Computed values

Crystal; Symmetry; Case; Functional; Result; expt.
KLiTlTaSe4; I222; -; TM; calculated smallest direct gap 2.083 eV; -
tetragonal Cs₂TeBr₄I₂; I4/mmm; -; r²SCAN; calculated smallest direct gap 2.177 eV; -
Cd2ZnTe3; Cmc21; -; GW (G₀W₀@r²SCAN); calculated smallest direct gap 1.788 eV; -
tetragonal ordered In₀.₄Ga₀.₆P; I-4m2; at the lattice parameters of In₂Ga₃As₅; HISS+SOC; calculated smallest direct gap 1.485 eV; In0.4Ga0.6P (alloy, F-43m): optical gap 1.85 eV (continuous film 3-3.5 nm thick on GaP(111), made by In ion implantation and annealing, optical absorption edge extrapolation)
Zr3Si4C7; R3m; -; AM05; calculated smallest direct gap 0.855 eV; -
trigonal Al₃Ga₂InP₆; P3m1; -; r²SCAN; calculated smallest direct gap 1.552 eV; -
tetragonal aluminium monoxycarbide (Al₂CO); P-4m2; -; HSE; "calculated smallest direct gap 2.331 eV; hole mass (harmonic mean over directions) 0.657 m_e"; -
tetragonal Fr₂GeCl₄; I4/mmm; -; r²SCAN; calculated smallest direct gap 1.819 eV; -
rhombohedral PtSr₂Se; R-3m; at the lattice parameters of Ba₂PtSe; GW (G₀W₀@r²SCAN); calculated smallest direct gap 1.908 eV; -
tetragonal AgMgCsTe₂; I-4m2; -; PBEsol+SOC; calculated smallest direct gap 1.313 eV; -
AlB3N4; P-4m2; at 12 GPa; GFN1-xTB (tight binding); calculated smallest direct gap 2.477 eV; -
trigonal ordered In₀.₂₅Ga₀.₇₅Te₀.₇₅S₀.₂₅; P3m1; at a pressure of 0.5 GPa; DD-PBE0; calculated smallest direct gap 1.149 eV; -
NaCuC2; P4/mmm; +1% biaxial strain in the (110) plane; vdW-DF-cx; calculated smallest direct gap 1.090 eV; -
triclinic NbS₂F₂; P-1; at a pressure of 4 GPa; TASK; calculated smallest direct gap 2.019 eV; -
rhombohedral Ag₆SrF₈; R-3; -1.5% [1-100] uniaxial strain; HSE; calculated smallest direct gap 2.436 eV; -
tetragonal GeSi₂; I-4m2; ε = +2.4% along [001], all other strain components zero; GFN1-xTB (tight binding); calculated smallest direct gap 0.633 eV; -
hexagonal InSr₃PO₃; P6₃/mmc; -; HSE; calculated smallest direct gap 0.833 eV; -
rhombohedral Sc₄Sr₃O₉; R3; -; RS-DDH; calculated smallest direct gap 5.820 eV; -
SrV2O6; C2/m; at 2 GPa; DD-r²SCANH; calculated smallest direct gap 4.747 eV; -
BeCN2; I-42d; at 12 GPa; evGW0@PBEsol; calculated smallest direct gap 6.872 eV; -
CaMgTl2BrCl5; P1; at 3 GPa; DD-r²SCANH; calculated smallest direct gap 5.492 eV; -
rhombohedral BiLiTe₂; R-3m; -; mBJ; calculated smallest direct gap 1.491 eV; -
titanite-type CaSi₂O₅; C2/c; -; r²SCANh; calculated smallest direct gap 6.997 eV; -
beta-gallium sesquioxide; -; -; DFT-LDA; calculated smallest direct gap 2.301 eV; smallest direct gap 4.76 eV (β, monoclinic)